Simulation summary

Crystal, Symmetry, Case, Method, Remark, Result, experiment
Sn2SiS4, P21/c, -, r2SCAN+rVV10, -, convex hull distance ΔE_hull 6 meV atom⁻¹; cohesion energy 4.06 eV/atom; calculated density 3.83 g/cm^3; spin-orbit-corrected formation energy per atom -0.612 eV/atom, "density 3.869 g/cm³ (monoclinic, X-ray density)"
barium hafnium oxide Ba2Hf3O8, #12, "vanadium-on-hafnium substitution, site multiplicity 4, Wyckoff letter h, frac. coords 0 0.26 0.5", HSE06, -, donor level (+/0) above E_v 2.39 eV; donor level (+/0) below E_c 3.31 eV; acceptor level (0/-) above E_v 3.39 eV; acceptor level (0/-) below E_c 2.32 eV; double acceptor level (-/2-) above E_v 4.56 eV; double acceptor level (-/2-) below E_c 1.14 eV, -
manganese iron tungsten oxide Mn2FeWO6, #1, -, r2SCAN+U, -, ΔE_f -2.01 eV/atom, -
PbSb2O6-type CaSb2O6, #162, "fluorine-on-oxygen substitution, growth conditions most conducive to defect formation", r2SCAN with HSE06 band edges, further charges may be stable, formation energy in the +1 charge state with the Fermi level at the valence band maximum -2.17 eV; formation energy in the -1 charge state with the Fermi level at the valence band maximum 6.36 eV, -
copper indium aluminum sulfide Cu2InAlS4, #82, "(110) slab, outermost layer CuInS2, subsurface S and, on the other side, outermost layer S, subsurface CuAl", r2SCAN, -, average surface formation energy 0.58 J m⁻²; mean tensile surface stress averaged over in-plane directions 0.2 N/m, -
indium aluminum arsenide In3AlAs4, #215, "aluminum-on-indium antisite defect, growth conditions most conducive to defect formation", r2SCAN+rVV10 with HSE06 band edges, -, formation energy in the 0 charge state with the Fermi level at the valence band maximum 0.06 eV, -
SrCu2GeS4, #154, "(01-12) slab, outermost layer S, subsurface CuS, from the bulk band edges", HSE06, -, ionization potential 5.78 eV, -
Sb4(P2Se6)3, #14, "oxygen-on-selenium substitution, reduced coordinates (0.43, 0.14, 0.38), position 4e", r2SCAN+rVV10 with HSE06 band edges, further charges may be stable, donor level (+/0) above E_v 0.05 eV; donor level (+/0) below E_c 2.02 eV; transition level (0/2-) above E_v 1.65 eV; transition level (0/2-) below E_c 0.42 eV, -
rutile TiO2, P42/mnm, F on O's site next to Nb on Ti's site, r2SCAN, sensitive to the host's soft mode, minimum energy found with respect to the nearest pair for charge +2 and defect–defect distance 3.49 Å -0.11 eV; minimum energy found with respect to the nearest pair for charge +2 and defect–defect distance 3.56 Å -0.09 eV; minimum energy found with respect to the nearest pair for charge +2 and defect–defect distance 4.08 Å -0.16 eV; minimum energy found with respect to the nearest pair for charge +2 and defect–defect distance 4.52 Å -0.14 eV; minimum energy found with respect to the nearest pair for charge +2 and defect–defect distance 4.57 Å -0.13 eV, -
gallium aluminum antimonide GaAl2Sb3, #9, "aluminum-on-gallium antisite defect, growth conditions most conducive to defect formation", r2SCAN+rVV10 with HSE06 band edges, -, E_form (E_F at midgap) 0.02 eV, -
β-Ga2O3, #12, interstitial chlorine atom, r2SCAN with HSE06 band edges, -, luminescence band width at 300 K for capture of a hole by the defect with charge -1 0.65 eV, -
SiSe2, I4/mcm, As on Se's site, r2SCAN+rVV10 with HSE06 band edges, -, acceptor level (0/-) above E_v 1.56 eV; acceptor level (0/-) below E_c 0.94 eV, -